DFT results

With HSE06, we obtain for Hg1 S3 Se2 Zn4 in Imm2, no. 44 (-1.2% biaxial strain in the (100) plane) an a of 4.011 Å, a cell parameter along the b axis of 3.925 Å, a c-axis lattice parameter of 27.97 Å, a ρ_calc of 5.402 g cm⁻³, an average nearest-neighbour interatomic distance of 2.400 Å and a minimum first-shell distance around Zn of 2.350 Å.

Calculations on Al4 Rh5 Tl1 in P4/mmm, no. 123 with r2SCAN+SOC yield a ΔHf of -0.9 eV/atom.

With LDA, we obtain for gamma′-AlCo3 (+1.5% biaxial strain in the (001) plane) a N(E) within ~0.2 eV of EF of 1.764 states/eV per atom, a mean Fermi velocity ⟨vF⟩ of 1.566 10⁵ m/s, a spin polarization near the Fermi level of -58.33 %, a largest atomic spin magnetic moment of 1.260 μ_B, an E_MAE (easy axis > 0) of 0.020 meV/atom and an E_MCA/V (easy axis positive) of 0.296 MJ/m³.

Calculations on Bi1 La2 N1 in P4/nmm, no. 129 with rSCAN (remark: doubtful: it includes the strain energy of another functional's geometry) yield a ΔHf of -1.5 eV/atom.